Simulation summary

Q: What does r2SCAN+U give for wolframite-type MnMoO4 in P2/c?
A: The largest local moment is 4.11 μ_B, the spontaneous magnetization is 0.00 T and the E(lowest non-FM order) − E(FM) is -6 meV per magnetic atom.

Q: What does DFT-r2SCAN give for WMn2 in P63/mmc?
A: The largest local moment is 2.66 μ_B, the spontaneous magnetization is 0.00 T and the unsigned degree of spin polarisation at EF is 0.00 %.

Task: estimate the r2SCAN+U result for CuAu2O4 in P21/c.
Answer: largest local moment 0.65 μ_B, spontaneous magnetization 0.00 T and E(lowest non-FM order) − E(FM) -13 meV per magnetic atom

Task: estimate the r2SCAN+U result for K2Cu3(SeO3)4 in P-1 (remark: the magnetic order is undecided).
Answer: largest local moment 0.70 μ_B, spontaneous magnetization 0.03 T and E(lowest non-FM order) − E(FM) -7 meV per magnetic atom

Q: What does DFT-r2SCAN give for MgFe2As2 in P42/nmc?
A: The largest local moment is 2.96 μ_B, the spontaneous magnetization is 0.00 T and the E(lowest non-FM order) − E(FM) is -244.6 meV per magnetic atom.

Task: estimate the r2SCAN+U result for CoFe3Rh8O16 in P-4m2.
Answer: largest local moment 3.33 μ_B, spontaneous magnetization 0.04 T and E(lowest non-FM order) − E(FM) -6 meV per magnetic atom

Q: What does r2SCAN+D4 give for PtGa2V2Te7 in P3m1 (remark: the magnetic order is undecided)?
A: The largest local moment is 2.24 μ_B, the spontaneous magnetization is 0.16 T, the unsigned degree of spin polarisation at EF is 74 % and the E(lowest non-FM order) − E(FM) is 0.0 meV per magnetic atom.

Task: estimate the DFT-HSE06 result for Bi2Ta3V3S12 in Amm2 (remark: the magnetic order is undecided).
Answer: largest local moment 1.65 μ_B and spontaneous magnetization 0.00 T

Task: estimate the r2SCAN+rVV10 result for 2H-VS2.
Answer: largest local moment 0.92 μ_B, spontaneous magnetization 0.00 T and E(lowest non-FM order) − E(FM) -1 meV per magnetic atom

Task: estimate the DFT-r2SCAN result for Fe2Co2AlB4 in Immm.
Answer: largest local moment 1.73 μ_B, spontaneous magnetization 0.00 T, unsigned degree of spin polarisation at EF 0.00 % and E(lowest non-FM order) − E(FM) -6.7 meV per magnetic atom

Task: estimate the DFT-r2SCAN result for Sr2VMoO6 in P4/mmm.
Answer: largest local moment 1.06 μ_B, spontaneous magnetization 0.05 T and unsigned degree of spin polarisation at EF 29 %

Q: What does DFT-r2SCAN give for Fe3RuB16 in P2/m (remark: the magnetic order is undecided)?
A: The largest local moment is 0.44 μ_B, the spontaneous magnetization is 0.09 T, the unsigned degree of spin polarisation at EF is 64 % and the E(lowest non-FM order) − E(FM) is 3 meV per magnetic atom.

Task: estimate the DFT-r2SCAN result for Mn7Fe2S8 in R-3m.
Answer: largest local moment 4.43 μ_B and spontaneous magnetization 0.00 T

Task: estimate the DFT-r2SCAN result for Ce2O2Se in P-3m1.
Answer: largest local moment 0.90 μ_B, spontaneous magnetization 0.00 T and E(lowest non-FM order) − E(FM) -4 meV per magnetic atom

Q: What does DFT-r2SCAN give for CoNi2 in Immm?
A: The largest local moment is 2.03 μ_B, the spontaneous magnetization is 1.20 T, the unsigned degree of spin polarisation at EF is 64 % and the E(lowest non-FM order) − E(FM) is 91 meV per magnetic atom.

Q: What does r2SCAN+U give for Mg4FeO5 in P21/m?
A: The largest local moment is 3.35 μ_B, the spontaneous magnetization is 0.00 T and the E(lowest non-FM order) − E(FM) is -17 meV per magnetic atom.